Simulation summary

[DFT-PBEsol] TiTaNbC3 (space group #107): formation energy from the elements = -0.78 eV atom⁻¹
[PBE+D3] ordered InAl0.5Ga0.5S3 (space group #146): formation energy from the elements = -0.79 eV atom⁻¹
[SCAN] Rh2O3(II)-type indium sesquioxide: formation energy from the elements = -1.83 eV atom⁻¹; vs observed: In2O3 (bixbyite, Ia-3): formation enthalpy = -926 kJ/mol, or -1.92 eV/atom
[DFT-PBEsol] Cs2LiSbBr6 (space group #38) (remark: doubtful: it includes the strain energy of another functional's geometry): formation energy from the elements = -1.41 eV atom⁻¹
[DFT-PBE] AgInSeS (space group #24): formation energy from the elements = -0.43 eV atom⁻¹
[PET-MAD-S 1.6+D3(BJ) (machine-learned potential)] InAl2Sb3 (space group P3m1): formation energy from the elements = -0.21 eV atom⁻¹
[AM05] ordered YSc2Al0.5In0.5N4 (space group #69) (remark: doubtful: it includes the strain energy of another functional's geometry): formation energy from the elements = -1.66 eV atom⁻¹
[DFT-PBEsol] HfSn2TeSe5, 2D sheet: formation energy from the elements = -0.56 eV atom⁻¹
[DFT-PBEsol] MgFeO2 (space group R-3m): formation energy from the elements = -1.86 eV atom⁻¹
[PBE+D3(BJ)] ordered In0.4Al0.6As (space group #5) (remark: doubtful: it includes the strain energy of another functional's geometry): formation energy from the elements = -0.32 eV atom⁻¹
[DFT-PBEsol] TiRu2Cu (space group P4/mmm): formation energy from the elements = -0.12 eV atom⁻¹
[MACE-MPA-0 (machine-learned potential)] β-molybdenum monoboride: formation energy from the elements = -0.51 eV atom⁻¹; vs observed: MoB (phase not stated): formation enthalpy = -88 kJ/mol
[DFT-r2SCAN] Li2CO3 (space group C2/m): formation energy from the elements = -1.95 eV atom⁻¹; vs observed: Li2CO3 (C2/c): formation enthalpy = -289.7 kcal/mol (298 K)
[PBE+D3] Sn4Se3S5 (space group Cm) (remark: doubtful: it includes the strain energy of another functional's geometry): formation energy from the elements = -0.42 eV atom⁻¹
[DFT-PBEsol] vacancy-ordered double perovskite rubidium hexachlorotellurate(IV) (remark: doubtful: it includes the strain energy of another functional's geometry): formation energy from the elements = -1.33 eV atom⁻¹; vs observed: formation enthalpy = -1237 kJ/mol (single crystal, 298 K)
[DFT-PBEsol] Li3Al2 (space group #166): formation energy from the elements = -0.18 eV atom⁻¹
[SevenNet-0 (machine-learned potential)] AlVTe4 (space group P2/m), sheet, 1 layer (remark: doubtful: it includes the strain energy of another functional's geometry): formation energy from the elements = -0.37 eV atom⁻¹
[DFT (LDA)] baddeleyite-type hafnium dioxide (remark: doubtful: it includes the strain energy of another functional's geometry): formation energy from the elements = -3.90 eV atom⁻¹; vs observed: formation enthalpy = -1117.6 kJ/mol, or -3.861 eV/atom (monoclinic, 298 K, combustion calorimetry)
[SCAN] ordered Ba0.25Sr0.25Ca0.5F2 (space group #10) (remark: doubtful: it includes the strain energy of another functional's geometry): formation energy from the elements = -4.20 eV atom⁻¹
[DFT (LDA)] Al2AsP (space group P21/m): formation energy from the elements = -0.28 eV atom⁻¹
[DFT (LDA)] BiSb5Se3Te6 (space group #8) (remark: doubtful: it includes the strain energy of another functional's geometry): formation energy from the elements = -0.19 eV atom⁻¹
[DFT (LDA)] MoSeTe (space group #12): formation energy from the elements = -0.43 eV atom⁻¹
[DFT-PBEsol] Ag2NiSn (space group P4/nmm): formation energy from the elements = -0.06 eV atom⁻¹
[PET-OMat-S (machine-learned potential)] ordered Mg0.5Zn0.5 (space group #38) (remark: doubtful: it relaxed to a cell whose proportions differ from the given one's by over 8%): formation energy from the elements = -0.05 eV atom⁻¹; vs observed: MgZn (phase not stated): formation enthalpy = -17.6 kJ/mol
[optB86b-vdW] ZrSnS2Se2 (space group #10), 2D sheet, 1 monolayer (remark: doubtful: it includes the strain energy of another functional's geometry): formation energy from the elements = -0.86 eV atom⁻¹
[DFT-PBEsol] Nb3V3As2 (space group R32): formation energy from the elements = -0.42 eV atom⁻¹
[DFT-PBE] A-type yttrium(III) oxide (space group #164) (remark: doubtful: it includes the strain energy of another functional's geometry): formation energy from the elements = -3.51 eV atom⁻¹; vs observed: Y2O3 (Ia-3): formation enthalpy = -1907 kJ/mol (298 K)
[PW91] Ru3Ag (space group #123) (remark: doubtful: it includes the strain energy of another functional's geometry): formation energy from the elements = 0.37 eV atom⁻¹
[SCAN] Ga2AlSb3 (space group #156) (remark: doubtful: it includes the strain energy of another functional's geometry): formation energy from the elements = -0.17 eV atom⁻¹
[DFT (LDA)] ordered Mg0.4Zn0.4Cd0.2O (space group #8): formation energy from the elements = -1.95 eV atom⁻¹
[DFT-r2SCAN] InAlO3 (space group #161) (remark: doubtful: it includes the strain energy of another functional's geometry): formation energy from the elements = -2.50 eV atom⁻¹
[DFT-PBEsol] Zr3CN2 (space group P-3m1): formation energy from the elements = -1.65 eV atom⁻¹